| Formula | Space group | System | Functional | Work function [eV] |
|---|---|---|---|---|
| WTiO4 | #14 | (001) facet, thickness t = 7.5 Å | r2SCAN | 4.24 |
| Ti2Ag | #139 | (001) facet, thickness t = 12.1 Å | PBEsol | 3.97 |